{"formula": "clean Mo(110) surface", "case": "Cl atom (bonded to W) of intact adsorbed WCl5, surface concentration Γ = 0.89 nm⁻²", "xc": "r2SCAN+rVV10", "remark": "at best metastable, as a reacted form is lower", "bond length Cl-W [Å]": 2.39, "height above the adsorbate-free surface's top heavy atom [Å]": 4.6}